Simulation summary

formula	symmetry	system	theory	remark	result
Ga2Al5P7	Imm2	neutral Al interstitial, 28-atom cell, from the pure elements	optB86b-vdW	doubtful: it includes the strain energy of another functional's geometry	formation enthalpy 3.90 eV
La4Au3Li	Pmm2	-	r²SCAN	-	mean density of states in a window of roughly ±0.4 eV centred on EF 0.914 states/eV per atom
Cu4ScP2	R-3m	(11-20) slab, 3.9 Å thick film	HSE06	-	mean density of states in a window of roughly ±0.2 eV centred on EF 0.425 states/eV per atom
Co3RuSc4	P4/mmm	Lu on the Sc site (Lu_{Sc}) (next to 8 Co), 1 out of 16	PBEsol	doubtful	mean density of states in a window of roughly ±0.4 eV centred on EF 0.618 states/eV per atom
Mg2Pt9Sn	P4/mmm	-	SCAN	-	mean density of states in a window of roughly ±0.4 eV centred on EF 0.597 states/eV per atom
CuNb2Se6	-	Sb substituting for Se (site 2 of 3) in a sheet, 1 in 18	mBEEF	-	mean density of states in a window of roughly ±0.4 eV centred on EF 0.370 states/eV per atom
double perovskite CoFeLa2O6	R-3	(11-20) slab, 10.9 Å thick film	PET-OMat-S+D3(BJ) (machine-learned potential)	-	surface formation energy 1.32 J/m^2
C15 Al2Pu	-	-	PBEsol+SOC	-	computed gap between the highest occupied and lowest unoccupied levels 0.000 eV
Cu7MgAu6	Amm2	-	PET-MAD-S 1.6 (machine-learned potential)	-	cell volume per atom 14.6 A^3/atom
GaAlTe5	Cmc21	-	rev-vdW-DF2	doubtful: two programs disagree under rev-vdW-DF2	me* 0.24 m_0
BiIn3Ag2	Fmm2	(110) slab, 9.9 Å thick film	SevenNet-l3i5 (machine-learned potential)	-	surface formation energy 0.39 J/m^2
NbSe2H	R3m	-	r2SCAN+rVV10	-	computed VBM–CBM gap 1.53 eV